Computed values

r²SCAN+rVV10 predicts that amorphous In15Sb5Se80 (remark: a learned potential made the glass) has a density of 4.879 g/cm³, a Young's modulus of 20.245 GPa, a mean coordination of 2.833, a mean bond length of 2.591 Å and a formation energy of -0.175 eV/atom. hybrid DFT (HSE06) gives interstitial Li in amorphous HfAl2O5 (mean over sites) (remark: this method failed its lab check; a learned potential made the glass; the carrier often lies away from the defect) a transition level above valence band (+1/0) of 4.98 eV and a transition level below conduction band (+1/0) of 0.75 eV. r²SCAN+rVV10 predicts that glassy (Al$_2$O$_3$)$_{0.724}$(SiO$_2$)$_{0.276}$ (remark: a learned potential made the glass) has a mean Born charge (Al) of 2.75 e, a mean Born charge (O) of -1.78 e and a mean Born charge (Si) of 3.18 e. r²SCAN+rVV10 predicts that glassy Ag$_8$Si$_{29}$S$_{63}$ (at.%) (remark: a learned potential made the glass) has an electronic dielectric constant of 4.86 and a static dielectric constant of 7.35. r²SCAN with HSE06's shift predicts that glassy ZnO–Ga$_2$O$_3$–In$_2$O$_3$ (88.3 mol% ZnO, 6.7 mol% Ga$_2$O$_3$, 5 mol% In$_2$O$_3$) (remark: a learned potential made the glass) has a refractive index at 633 nm of 2.057. r²SCAN+rVV10 predicts that glassy (HfO$_2$)$_{0.743}$(Nb$_2$O$_5$)$_{0.138}$(Sc$_2$O$_3$)$_{0.06}$(ZrO$_2$)$_{0.06}$ (remark: a learned potential made the glass) has a harmonic heat capacity (500 K) of 0.391 J/(g K) and a harmonic heat capacity (600 K) of 0.404 J/(g K). r²SCAN+rVV10 predicts that glassy (SnO$_2$)$_{0.717}$(HfO$_2$)$_{0.196}$(In$_2$O$_3$)$_{0.087}$ (remark: a learned potential made the glass; this method failed its lab check; its conductivities tend to be low) has a Allen-Feldman thermal conductivity (100 K) of 0.423 W/(m K), a Allen-Feldman thermal conductivity (150 K) of 0.575 W/(m K), a Allen-Feldman thermal conductivity (200 K) of 0.685 W/(m K), a Allen-Feldman thermal conductivity (250 K) of 0.763 W/(m K), a Allen-Feldman thermal conductivity (400 K) of 0.887 W/(m K) and a Allen-Feldman thermal conductivity (500 K) of 0.924 W/(m K). r²SCAN+rVV10 gives amorphous Ti71Nb29 oxide (remark: a learned potential made the glass; this method failed its lab check; its conductivities tend to be low) a Allen-Feldman thermal conductivity at 300 K of 1.04 W/(m K) and a thermal diffusivity at 300 K of 0.419 mm²/s.